Calculated properties

At the DFT-PBE level, tetragonal Hf₂SnSiO₈ (I4̄m2) (remark: doubtful: it includes the strain energy of another functional's geometry) shows a formation enthalpy of -2.72 eV per atom.
According to DFT-PBEsol, cubic Cu₃Bi (Fm3̄m) has a formation enthalpy of 0.31 eV per atom.